Computed values

## [Au(C2H3O2)(H2O)](aq), linear, singlet, ligand bound by 1 carboxyl O; ligand, in any protonation state: acetate
B3LYP-D4/C-PCM with 12 explicit outer waters results
⟨r(Au–O_carboxyl)⟩: 2.038 Å
⟨r(Au–OH2)⟩: 2.058 Å
count of donated hydrogen bonds to outer-sphere water: 2
count of accepted hydrogen bonds from outer-sphere water: 4